formula & case & functional & remark & Zn 1s binding energy shift in the initial-state approximation, relative to the Zn mean in the pristine film [eV] & initial-state Zn 1s core-level binding energy shift relative to the same atom in the defect-free structure [eV] \\
\hline
a-Ga-Zn-O (cation ratio Ga:Zn = 1:1) & Zn atom (bonded to 5 O; 3.83 Å from the defect) at an O vacancy holding one H (charge +1; as H on metal; the missing O was bonded to 2 Ga and 1 Zn; nearest metals Ga at 1.8 Å, Zn at 2.1 Å, Ga at 2.8 Å, Zn at 2.9 Å and Ga at 3.2 Å) & r²SCAN & not checked against measurements; a learned potential made the glass; without the cell's charged background, about 0.2 eV higher per unit of positive charge; with the core hole its sign may differ & -0.26 & -0.03 \\
amorphous Ga-Zn oxide (Ga:Zn = 1:5) & Zn atom (bonded to 4 O; 3.34 Å from the defect) at an O vacancy holding one H (charge +1; as H on metal; the missing O was bonded to 1 Ga and 3 Zn; nearest metals Zn at 1.7 Å, Zn at 2.1 Å, Zn at 2.2 Å, Ga at 3.0 Å and Zn at 3.4 Å) & r²SCAN & not checked against measurements; a learned potential made the glass; without the cell's charged background, about 0.2 eV higher per unit of positive charge; with the core hole its sign may differ & -0.02 & -0.05 \\
a-Ga-Zn-O (cation ratio Ga:Zn = 1:2) & Zn atom (bonded to 4 O; 3.60 Å from the defect) at an O vacancy with one H 2.4 Å away (charge -1; as H on metal; the missing O was bonded to 1 Ga and 3 Zn; the metals nearest to the vacant site are Zn at 1.6 Å, Ga at 1.8 Å, Zn at 2.0 Å, Zn at 2.5 Å and Zn at 3.5 Å) & r²SCAN & not checked against measurements; a learned potential made the glass; metals trap two of the electrons, and in HSE06 such forms are almost never as stable as charge +1; without the cell's charged background, about 0.2 eV higher per unit of positive charge; with the core hole its sign may differ & -0.06 & -0.03 \\
a-In-Zn-O (cation ratio In:Zn = 1:2) & Zn atom (bonded to 4 O; 3.99 Å from the defect) at interstitial H (charge -1; as H on metal; nearest metals Zn at 1.7 Å, Zn at 2.0 Å, In at 2.0 Å, In at 2.8 Å and Zn at 3.3 Å) & r²SCAN & not checked against measurements; a learned potential made the glass; it may ionize in a larger cell; usually not the lowest form at this charge; without the cell's charged background, about 0.2 eV higher per unit of positive charge; with the core hole its sign may differ & 0.09 & -0.15 \\
a-In-Zn-O (cation ratio In:Zn = 1:3) & Zn atom (bonded to 5 O; 3.62 Å from the defect) at an O vacancy (charge +2; the missing O was bonded to 1 In and 3 Zn; nearest metals Zn at 2.3 Å, In at 2.3 Å, Zn at 2.6 Å, Zn at 2.7 Å and Zn at 2.7 Å) & r²SCAN & not checked against measurements; a learned potential made the glass; without the cell's charged background, about 0.2 eV higher per unit of positive charge; with the core hole its sign may differ & 0.16 & -0.06 \\